(CH4)(S8) in P4/n, no. 85 | r²SCAN+D4 | formation energy -0.10 eV/atom
CaRh(OH)Te2 in P3m1 | r²SCAN+rVV10 | formation energy -1.33 eV/atom
L12 Ni3Ge | r²SCAN+rVV10 | formation energy -0.26 eV/atom [measured: formation enthalpy -117 kJ/mol, or -0.303 eV/atom]
CaSiTeO6 in P6322, no. 182 | r²SCAN | formation energy -2.30 eV/atom
Bi3Zr in I4/mcm, no. 140 | r²SCAN+D4 | formation energy -0.14 eV/atom
TlReO4 in I41/a | r²SCAN | formation energy -1.66 eV/atom
Al6HgCaLi2Si6O24 in P-3, no. 147 | r²SCAN | formation energy -2.96 eV/atom
GeSi15 in P1 | HSE | formation energy 0.00 eV/atom
Zn6Ni4Si2H in Fd-3m, no. 227 | r²SCAN | formation energy -0.22 eV/atom
VTiHf2Te2 in P4mm, no. 99 | r²SCAN+D4 | formation energy -0.50 eV/atom
Be2AsI in I-42d, no. 122 | r²SCAN | formation energy -0.27 eV/atom
fluorite-type MgF2 in Fm-3m, no. 225 | r²SCAN+rVV10 | formation energy -3.75 eV/atom [measured: MgF2 (P42/mnm): formation enthalpy -263.5 kcal/mol (single crystal, 298 K)]
Ni2Co9Si26 in P-3m1, no. 164 | r²SCAN | formation energy -0.34 eV/atom
AlPoI in Pmn21, no. 31 | r²SCAN+rVV10 | formation energy -0.51 eV/atom
NiSbO4 in I41md | r²SCAN | formation energy -1.33 eV/atom
CuNaO2 in P21/c, no. 14 | r²SCAN+U+rVV10 | formation energy -1.14 eV/atom